methylated amorphous SiO2 with 2.8 Si-CH3/nm² and 1.4 OH/nm² (model of SiOCH), ethanethiol adsorbed, 1.45 nm² supercell; transition-state theory on r2SCAN+rVV10 (remark: not checked against measurements; one patch of a glass that a learned potential made; the slab may have a lower form); Arrhenius activation energy of molecular desorption at 250 °C: 0.51 eV; log10 of the pre-exponential factor for molecular desorption in s⁻¹ at 250 °C: 16.0; log10 of the molecular desorption rate constant in s⁻¹ at 150 °C: 9.9; log10 of the molecular desorption rate constant in s⁻¹ at 250 °C: 11.1; log10 of the molecular desorption rate constant in s⁻¹ at 350 °C: 11.9; log10 of the molecular desorption rate constant in s⁻¹ at 450 °C: 12.4